{"compound": "Li2CaPbCl6", "space_group": "R3", "system": "+3% uniaxial strain along [0001], other dimensions held", "method": "DFT (PBEsol)", "me* [m_0]": 1.12}